Computed values

We ran HSEsol+SOC on NaKAuAs in Ama2, orthorhombic and found that its calculated minimum direct energy gap is 1.277 eV, its hole effective mass (harmonic mean over directions) is 0.634 m_0, its G_H is 7.31 GPa, its E_Hill is 20.14 GPa, its Poisson's ratio from the Hill-averaged bulk and shear moduli is 0.378 and its longitudinal wave velocity of the polycrystalline aggregate is 2.627 km/s.

When Fr4ZnP2 in R-3m, rhombohedral is calculated with HISS+SOC, the calculated energy band gap is 1.1 eV.

We ran PBEsol on CsAg2CeCl6 in R3, rhombohedral (using the CsNa2CeCl6 cell parameters) and found that its average nearest-neighbor distance ⟨d_NN⟩ is 2.798 Å and its average distance from the Ag site to its 6 nearest neighbors is 2.801 Å.

We ran LDA on ordered Sn0.5Ge2.5Pb2 in R3m, rhombohedral and found that its enthalpy of formation is 0.2 eV/atom.

When CaAsN in P21/m, monoclinic is calculated with r²SCAN, the G_H is 36.67 GPa, the E_Hill is 93.11 GPa, the Poisson's ratio from the Hill-averaged bulk and shear moduli is 0.269, the longitudinal wave velocity of the polycrystalline aggregate is 5.480 km/s, the v_t (polycrystal) is 3.079 km/s and the Debye temperature (elastic) is 385.9 K.

We ran PBEsol on Fe7Pt in Im-3m, cubic and found that its elastic stiffness constant C44 is 132.9 GPa, its maximum spin magnetic moment on a single atom is 2.684 μ_B, its Poisson's ratio from the Hill-averaged bulk and shear moduli is 0.299, its longitudinal wave velocity of the polycrystalline aggregate is 5.658 km/s, its v_t (polycrystal) is 3.027 km/s and its Debye temperature (elastic) is 440.8 K.

When stannite Cu2ZnSiTe4 in I-42m, tetragonal (+1.5% [110] uniaxial strain) is calculated with r²SCAN, the strain energy E_s is 1.347 meV/atom and the uniaxial stress (tension positive) is 1.078 GPa.

When NaCuHgSnSSe3 in P1, triclinic is calculated with PET-MAD-S 1.6 (machine-learned potential), the B_0 is 45 GPa.